Zn4CdSe4Te (R3m, no. 160), ε_biax = -1.6% in the (11-20) plane; SevenNet-l3i5 (machine-learned potential); E_strained − E_unstrained 3.629 meV per atom; ⟨σ_∥⟩ (tension positive) -1.409 GPa